Within HSE06, cubic trivanadium silicide (-3% uniaxial strain parallel to [110]) is found to have a mean density of states in a window of roughly ±0.2 eV centred on EF of 0.777 states/eV per atom, an E_strained − E_unstrained of -1.526 meV per atom and a uniaxial stress σ (positive in tension) of -2.250 GPa.
Within rSCAN, ScAgCd2 (Fm-3m) (+1.6% biaxial strain in the (111) plane) is found to have a mean density of states in a window of roughly ±0.2 eV centred on EF of 0.444 states/eV per atom and a Fermi velocity averaged over the Fermi surface of 5.955 10⁵ m/s.